Calculated properties

formula	space group	case	method	remark	result
diamond cubic Si	-	substitutional Al atom, using elemental reference phases for the atomic chemical potentials	rev-vdW-DF2 with HSE06 band edges	not checked against measurements	formation energy for E_F in the middle of the band gap 0.76 eV; thermodynamically stable charge state at E_F = E_VBM + E_g/2 -1 e
rutile (TiO2)	-	Ag interstitial, using elemental reference phases for the atomic chemical potentials	HSE06	a lower state may be missing; not checked against measurements	formation energy for E_F in the middle of the band gap 3.14 eV; thermodynamically stable charge state at E_F = E_VBM + E_g/2 1 e; defect formation energy of the +3 charge state for E_F at the valence band edge -1.32 eV; defect formation energy of the +1 charge state for E_F at the valence band edge 1.44 eV
sinoite (Si2ON2)	-	Zn interstitial, using elemental reference phases for the atomic chemical potentials	HSE06	a lower state may be missing; not checked against measurements	formation energy for E_F in the middle of the band gap 3.52 eV; thermodynamically stable charge state at E_F = E_VBM + E_g/2 1 e; defect formation energy of the +2 charge state for E_F at the valence band edge -2.78 eV; defect formation energy of the +1 charge state for E_F at the valence band edge 0.22 eV; defect formation energy of the 0 charge state for E_F at the valence band edge 3.67 eV; defect formation energy of the -2 charge state for E_F at the valence band edge 15.21 eV
monoclinic HfO2	-	Re substituting for Hf, using elemental reference phases for the atomic chemical potentials	r2SCAN with HSE06 band edges	not checked against measurements	formation energy for E_F in the middle of the band gap 7.74 eV; thermodynamically stable charge state at E_F = E_VBM + E_g/2 1 e
ordered In0.125Al0.875N	Cm, no. 8	Si interstitial, ordered compound, μ_i set to the pure elements	r2SCAN with HSE06 band edges	a lower state may be missing; the guest may have taken a host atom's site; not converged with the cell's size; an unsure finite-size correction; not checked against measurements	formation energy for E_F in the middle of the band gap 4.92 eV; thermodynamically stable charge state at E_F = E_VBM + E_g/2 4 e
alpha-GeTe	R3m, no. 160	Ga substituting for Ge, using elemental reference phases for the atomic chemical potentials	r2SCAN+rVV10 with HSE06 band edges	not checked against measurements	formation energy for E_F in the middle of the band gap -0.41 eV; thermodynamically stable charge state at E_F = E_VBM + E_g/2 -1 e
α-Bi2Te3	-	Cu substituting for Bi, using elemental reference phases for the atomic chemical potentials	r2SCAN+rVV10 with HSE06 band edges	not checked against measurements	formation energy for E_F in the middle of the band gap 1.10 eV; thermodynamically stable charge state at E_F = E_VBM + E_g/2 -2 e
alpha-AlF3	R-3c	interstitial B, with the pure elements as reservoirs	r2SCAN with HSE06 band edges	a lower state may be missing; not checked against measurements	formation energy for E_F in the middle of the band gap 4.61 eV; thermodynamically stable charge state at E_F = E_VBM + E_g/2 1 e
α-SnO	-	B interstitial, using elemental reference phases for the atomic chemical potentials	rev-vdW-DF2 with HSE06 band edges	an unsure finite-size correction; a lower state may be missing; not checked against measurements	formation energy for E_F in the middle of the band gap 1.43 eV; thermodynamically stable charge state at E_F = E_VBM + E_g/2 1 e
cubic Dy2O3	-	As interstitial, using elemental reference phases for the atomic chemical potentials	rev-vdW-DF2 with HSE06 band edges	a lower state may be missing; the guest's 4f shell is frozen; not checked against measurements	formation energy for E_F in the middle of the band gap 3.87 eV; thermodynamically stable charge state at E_F = E_VBM + E_g/2 1 e
hexagonal La2O3	P-3m1	Se on O's site, on the 1a site with 6 La + 6 O neighbours at a mean 2.94 Å, with the pure elements as reservoirs	HSE06	not checked against measurements	formation energy for E_F in the middle of the band gap 2.92 eV; thermodynamically stable charge state at E_F = E_VBM + E_g/2 0.00 e; defect formation energy of the 0 charge state for E_F at the valence band edge 2.92 eV
rhombohedral Sb2Te3	-	N substituting for Te, 6c site, 3 antimony neighbours, average distance 3.00 Å, chemical potentials fixed at the pure-element values	r2SCAN+rVV10 with HSE06 band edges	an unsure finite-size correction; not checked against measurements	formation energy for E_F in the middle of the band gap 1.98 eV; thermodynamically stable charge state at E_F = E_VBM + E_g/2 -1 e